When an Ag atom inserted into amorphous TaC (largest-void insertion with ionic relaxation, mean of the per-site values) is calculated with r2SCAN (remark: this method missed its lab check; a learned potential made the glass; other atoms move most in some hops; the glass settled further at some sites; some hops don't start from their lowest state; single hops understate the barrier to diffusion), the lowest hopping barrier (single jump) is 1.63 eV and the insertion energy at the transition state of the easiest hop, with respect to bulk Ag is 2.67 eV.

When an extra Au atom in amorphous Ta75Si25 (relaxed from the largest voids, mean over sites) is calculated with r2SCAN (remark: this method missed its lab check; a learned potential made the glass; single hops understate the barrier to diffusion), the lowest hopping barrier (single jump) is 0.81 eV and the insertion energy at the transition state of the easiest hop, with respect to bulk Au is 2.35 eV.

We ran r2SCAN on an extra Rh atom in amorphous Ru50Ti50 (relaxed from the largest voids, mean over sites) (remark: this method missed its lab check; a learned potential made the glass; single hops understate the barrier to diffusion) and found that its lowest hopping barrier (single jump) is 1.25 eV.

We ran r2SCAN on an Mo atom inserted into amorphous Ni50Zr50 (largest-void insertion with ionic relaxation, mean of the per-site values) (remark: this method missed its lab check; a learned potential made the glass; single hops understate the barrier to diffusion) and found that its lowest hopping barrier (single jump) is 0.93 eV.

We ran RPBE on r²SCAN geometries on an In atom inserted into amorphous Ta50Si20N30 (largest-void insertion with ionic relaxation, mean of the per-site values) (remark: the same calculation in r2SCAN missed its lab check; a learned potential made the glass; the glass settled further at some sites; single hops understate the barrier to diffusion) and found that its lowest hopping barrier (single jump) is 1.96 eV and its insertion energy at the transition state of the easiest hop, with respect to bulk In is 3.76 eV.

When an added V atom in a-Ta36Si14N50 (largest-void insertion with ionic relaxation, mean of the per-site values) is calculated with r2SCAN (remark: this method missed its lab check; a learned potential made the glass; the glass settled further at some sites; other atoms move most in some hops; single hops understate the barrier to diffusion), the lowest hopping barrier (single jump) is 1.26 eV and the insertion energy at the transition state of the easiest hop, with respect to bulk V is 0.59 eV.

When an W atom inserted into amorphous Ir45Ta55 (largest-void insertion with ionic relaxation, mean of the per-site values) is calculated with PBEsol on r²SCAN geometries (remark: the same calculation in r2SCAN missed its lab check; a learned potential made the glass; single hops understate the barrier to diffusion), the lowest hopping barrier (single jump) is 1.67 eV.

When an Hf atom inserted into amorphous Ti37Al27C36 (largest-void insertion with ionic relaxation, mean of the per-site values) is calculated with r2SCAN (remark: this method missed its lab check; a learned potential made the glass; single hops understate the barrier to diffusion), the lowest hopping barrier (single jump) is 1.92 eV and the insertion energy at the transition state of the easiest hop, with respect to bulk Hf is 1.55 eV.

When an extra Ru atom in amorphous Mo2C (relaxed from the largest voids, mean over sites) is calculated with RPBE on r²SCAN geometries (remark: the same calculation in r2SCAN missed its lab check; a learned potential made the glass; single hops understate the barrier to diffusion), the lowest hopping barrier (single jump) is 2.06 eV and the insertion energy at the transition state of the easiest hop, with respect to bulk Ru is 2.94 eV.

We ran PBEsol on r²SCAN geometries on an Al atom inserted into amorphous Ta50Si20N30 (largest-void insertion with ionic relaxation, mean of the per-site values) (remark: the same calculation in r2SCAN missed its lab check; a learned potential made the glass; other atoms move most in some hops; single hops understate the barrier to diffusion) and found that its lowest hopping barrier (single jump) is 1.39 eV and its insertion energy at the transition state of the easiest hop, with respect to bulk Al is 2.00 eV.

We ran r2SCAN on an Al atom inserted into amorphous Ta40W35Si25 (largest-void insertion with ionic relaxation, mean of the per-site values) (remark: this method missed its lab check; a learned potential made the glass; some hops end in hardly any well; other atoms move most in some hops; some hops don't start from their lowest state; the glass settled further at some sites; single hops understate the barrier to diffusion) and found that its lowest hopping barrier (single jump) is 1.25 eV and its insertion energy at the transition state of the easiest hop, with respect to bulk Al is 1.79 eV.

We ran RPBE on r²SCAN geometries on an Ta atom inserted into amorphous TaC (largest-void insertion with ionic relaxation, mean of the per-site values) (remark: the same calculation in r2SCAN missed its lab check; a learned potential made the glass; the glass settled further at some sites; some hops don't start from their lowest state; single hops understate the barrier to diffusion) and found that its lowest hopping barrier (single jump) is 1.62 eV and its insertion energy at the transition state of the easiest hop, with respect to bulk Ta is 0.81 eV.

When an In atom inserted into amorphous W2N (largest-void insertion with ionic relaxation, mean of the per-site values) is calculated with r2SCAN (remark: this method missed its lab check; a learned potential made the glass; other atoms move most in some hops; the glass settled further at some sites; single hops understate the barrier to diffusion), the lowest hopping barrier (single jump) is 2.75 eV and the insertion energy at the transition state of the easiest hop, with respect to bulk In is 3.95 eV.

We ran RPBE on r²SCAN geometries on an extra W atom in amorphous W36Si14N50 (relaxed from the largest voids, mean over sites) (remark: the same calculation in r2SCAN missed its lab check; a learned potential made the glass; the glass settled further at some sites; other atoms move most in some hops; single hops understate the barrier to diffusion) and found that its lowest hopping barrier (single jump) is 1.58 eV and its insertion energy at the transition state of the easiest hop, with respect to bulk W is 2.29 eV.

When an W atom inserted into amorphous Zr41Si11N48 (largest-void insertion with ionic relaxation, mean of the per-site values) is calculated with r2SCAN (remark: this method missed its lab check; a learned potential made the glass; single hops understate the barrier to diffusion), the lowest hopping barrier (single jump) is 1.44 eV and the insertion energy at the transition state of the easiest hop, with respect to bulk W is 3.19 eV.

We ran RPBE on r²SCAN geometries on an Mo atom inserted into amorphous Ru70Ta30 (largest-void insertion with ionic relaxation, mean of the per-site values) (remark: the same calculation in r2SCAN missed its lab check; a learned potential made the glass; a lower path may be missing; single hops understate the barrier to diffusion) and found that its lowest hopping barrier (single jump) is 1.83 eV.